First-principles data

crystal	system	theory	remark	result
a free-standing (001) film of 6 cation layers cut from tetragonal (P42/nmc) ZrO2	indexed on a 3.6 × 3.6 × 5.2 Å cell, at +3% biaxial strain, bare, held to its symmetry	PBEsol on r2SCAN+rVV10 geometries	not checked against measurements; keeps its phase only while its symmetry is held	surface energy (mean of both faces, relative to the equally strained crystal) 1.3 J/m²; energy relative to the bulk monoclinic (P21/c) phase without strain 577.4 meV per cation; magnitude of the difference between its faces' vacuum levels 0.00 eV
intermediate in the gas-phase exchange of ligands between B(CH3)3 and Zn(C2H5)2 to give B(CH2CH3)(CH3)2 and Zn(C2H5)(CH3)	2S+1 = 1, both reactant-side and product-side bonds present	ωB97X-D3(BJ)	-	B-C distance (bond that the reaction breaks) 1.72 Å; B-C Mayer bond order (bond that the reaction breaks) 0.94; Zn-C distance (bond that the reaction breaks) 2.32 Å; Zn-C Mayer bond order (bond that the reaction breaks) 0.20; B-C distance (bond that the reaction forms) 1.70 Å; B-C Mayer bond order (bond that the reaction forms) 0.93